First-principles data

- In2O3 in the amorphous state, In atom (bonded to 6 O; 3.04 Å from the defect) at an O vacancy holding one H (charge +1; as H on metal; the missing O was bonded to 4 In; nearest metals In at 2.3 Å, In at 2.4 Å, In at 2.5 Å, In at 2.5 Å and In at 3.0 Å): DFT-r2SCAN (remark: not checked against measurements; a learned potential made the glass; without the cell's charged background, about 0.2 eV higher per unit of positive charge; with the core hole its sign may differ) initial-state In 1s core-level shift (CLS) from the mean In binding energy in the defect-free film -0.01 eV, In 1s binding energy shift in the initial-state approximation, relative to the same atom without the defect 0.11 eV
- amorphous In-Ga mixed oxide with a molar In-to-Ga ratio of 2:1, In atom (bonded to 5 O and 1 H; to 6 O without the defect; 2.30 Å from the defect) at an O vacancy holding two H (charge +2; as one H on metal and a hydroxyl; the missing O was bonded to 2 In and 2 Ga; nearest metals Ga at 1.9 Å, In at 2.2 Å, In at 2.3 Å, Ga at 3.3 Å and Ga at 3.5 Å): DFT-r2SCAN (remark: not checked against measurements; a learned potential made the glass; without the cell's charged background, about 0.2 eV higher per unit of positive charge; with the core hole its sign may differ) initial-state In 1s core-level shift (CLS) from the mean In binding energy in the defect-free film 0.51 eV, In 1s binding energy shift in the initial-state approximation, relative to the same atom without the defect 0.61 eV
- In-Ga-Zn oxide (amorphous, 3:2:1 metal atomic ratio), In atom (bonded to 6 O; to 5 O without the defect; 3.76 Å from the defect) at interstitial H (charge -1; as a hydroxyl; nearest metals Ga at 2.4 Å, In at 2.8 Å, Zn at 2.9 Å, Zn at 3.0 Å and Ga at 3.6 Å): DFT-r2SCAN (remark: not checked against measurements; a learned potential made the glass; it may ionize in a larger cell; metals trap two of the electrons, and in HSE06 such forms are almost never as stable as charge +1; includes a lasting rearrangement of the glass; without the cell's charged background, about 0.2 eV higher per unit of positive charge; with the core hole its sign may differ) initial-state In 1s core-level shift (CLS) from the mean In binding energy in the defect-free film -0.30 eV, In 1s binding energy shift in the initial-state approximation, relative to the same atom without the defect -0.07 eV
- amorphous In-Zn mixed oxide with a molar In-to-Zn ratio of 1:2, In atom (bonded to 5 O and 1 H; to 6 O without the defect; 1.96 Å from the defect) at an O vacancy holding one H (charge -1; as H on metal; the missing O was bonded to 2 In and 2 Zn; nearest metals Zn at 1.9 Å, In at 2.1 Å, In at 2.3 Å, Zn at 2.7 Å and Zn at 3.2 Å): DFT-r2SCAN (remark: not checked against measurements; a learned potential made the glass; it may ionize in a larger cell; metals trap two of the electrons, and in HSE06 such forms are almost never as stable as charge +1; without the cell's charged background, about 0.2 eV higher per unit of positive charge; with the core hole its sign may differ) initial-state In 1s core-level shift (CLS) from the mean In binding energy in the defect-free film 0.55 eV, In 1s binding energy shift in the initial-state approximation, relative to the same atom without the defect 0.34 eV